Calculated properties

| Compound | Symmetry | System | observed | Theory | Remark | Net moment [μB/atom] |
|---|---|---|---|---|---|---|
| MnFe₂Ni₉ | Cmmm | at 6 GPa | - | DFT (PBEsol) | - | 1.2 |
| PtCo2Ni | P3m1 | - | - | DFT (PBEsol) | - | 1.1 |
| GeCrTe₃ | - | 2D slab | - | MS2 | - | 0.6 |
| CoPd₂Ni₃ | C2 | - | - | DFT (PBEsol) | - | 0.7 |
| VReS₂Te₂ | P-6m2 | at 1 GPa | - | DFT (LDA) | doubtful: the smearing may have much effect on the result | 0.0 |
| Cs6NiCdO2 | P-6m2 | -1% biaxial strain in the (10-10) plane | - | DFT (PBE) | - | 0.0 |
| Ti₂VMoS₈ | P3m1 | - | - | DFT (PBE) | - | 0.1 |
| Co₃GeSnS₂ | R-3m | - | - | HSEsol | - | 0.1 |
| Ni₃SnTeO₈ | Fdd2 | - | - | PBE+U | - | 0.2 |
| MnFeBr₄ | - | 2D slab | - | RPBE | - | 1.5 |
| Zn₃Mn | Pm-3m | at the lattice parameters of Ni₃Mn | - | DFT (r2SCAN) | - | 0.6 |
| CdCr₂O₄ | Fd-3m | at the lattice parameters of CoCr₂O₄ | - | DFT (LDA) | - | 0.9 |
| KCoGeO₄ | Pna2₁ | - | - | DFT (r2SCAN) | - | 0.0 |
| NaCoFeF₆ | P4₂nm | - | - | PBE+U | - | 0.2 |
| CoCrSbO₆ | P4₂nm | - | - | DFT (r2SCAN) | - | 0.2 |
| HFeSe₂ | Cmcm | - | - | AM05 | - | 0.2 |
| SrBaRu2O6 | Fm-3m | at 2 GPa | - | DFT (PBE) | - | 0.3 |
| Pb₂TiMoO₆ | Fm-3m | - | - | DFT (PBEsol) | doubtful | 0.0 |
| C14 TaCo₂ | - | spin-polarized, FM | - | DFT (PBE) | - | 0.2 |
| Co₂P | Fm-3m | at the lattice parameters of Ir₂P | - | DFT (PBE) | - | 0.0 |
| Na2CoRuO4 | C2/m | +2.4% biaxial strain in the (100) plane | - | DFT (PBE) | - | 0.6 |
| TiCo₆Ge₃Si₃ | P3m1 | - | - | DFT (PBE) | - | 0.0 |
| Mn₄O₃S₃ | R32 | (0001) plane strained biaxially by +1.5% | - | HSEsol | - | 0.0 |
| Mn₅FeGe₂ | Amm2 | - | - | DFT (PBEsol) | - | 1.1 |
| Nb₃TiO₈ | C2/m | - | - | DFT (PBE) | doubtful | 0.1 |
| Ca₃Mn₂O₇ | Cmcm | (001) plane strained biaxially by -2.4% | - | DFT (LDA) | - | 0.5 |
| MnFe₂Co₄Ni₅ | Pmmm | - | - | r2SCAN+rVV10 | - | 1.6 |
| HfMn₆Sn₆ | P6/mmm | under uniaxial strain of +1.5% in the [0001] direction | - | DFT (PBE) | - | 1.0 |
| Mo₃Fe₃Ga₂ | R-3m | - | - | DFT (PBEsol) | - | 0.3 |
| SrFeNC₂ | P4/mmm | - | - | DFT (PBEsol) | - | 0.2 |
| FeB-type MnB | Pnma | spin-polarized, FM | MnB (Pnma): saturation moment per atom 0.96 μB (extrapolated to 0 K) | DFT (r2SCAN) | - | 1.0 |
| CoNiI₄ | C2/m | +3% biaxial strain parallel to (100), zero out-of-plane strain | - | vdW-DF-C09 | - | 0.5 |